{"compound": "wurtzite InN", "space_group": "P63mc", "system": "Ti on In's site, charge +1", "method": "DFT-PBEsol", "remark": "from a small supercell, whose images affect the defect strongly; the host's gap nearly or wholly closes in this functional", "on-site force constant of Ti along the softest direction [eV/Å²]": 21.5, "middle eigenvalue of the on-site force-constant matrix of Ti [eV/Å²]": 22.2, "on-site spring constant k_max of titanium in the direction of greatest stiffness [eV/Å²]": 22.2}